1. Zn2In3Sn2N7 (P3): r2SCAN+rVV10 K_0 144 GPa
2. Be2Y2SiO7 (P2_1, no. 4): r2SCAN meta-GGA K_0 167 GPa
3. K3B9C19N4 (P-6m2, no. 187): r2SCAN meta-GGA K_0 92 GPa
4. Mg16Sb8N23F (P1, no. 1): r2SCAN meta-GGA K_0 119 GPa
5. Ba4Ni21Ga11 intermetallic (Pmm2, no. 25): r2SCAN meta-GGA K_0 72 GPa
6. barium yttrium fluoride (Ba7YF17) (F-43m, no. 216): r2SCAN meta-GGA K_0 68 GPa
7. strontium iron oxide (Sr6Fe4O13) (Cmmm, no. 65): r2SCAN+U K_0 129 GPa
8. ScPtGa2 intermetallic (Cmcm, no. 63): r2SCAN meta-GGA K_0 130 GPa
9. MgPt intermetallic (P6_3/mmc, no. 194): r2SCAN meta-GGA K_0 131 GPa
10. rubidium indium gallium telluride (Rb2InGaTe4) (I-42m, no. 121): r2SCAN+rVV10 K_0 21 GPa
11. LaO2H2F (P2_1/m, no. 11): r2SCAN meta-GGA K_0 60 GPa
12. Mo2RuIn17SbO36 (P1, no. 1): r2SCAN meta-GGA K_0 168 GPa